Calculated properties

Within r2SCAN, GdAu₂Ge₂ (I4/mmm) is found to have a relative mass taken up as N₂ in the first step of 0.7 %.